formula  symmetry  system  functional  remark  density of electronic states g(E) within roughly 0.4 eV on either side of the Fermi level [states/eV per atom]
Zr₆AgIn  Pm3̄  Ga replacing In (Ga_In), site fraction 1/4  optB88-vdW  -  1.012
PtAu5Sn6Sb6  P1  far pair  r²SCAN+rVV10  doubtful  0.459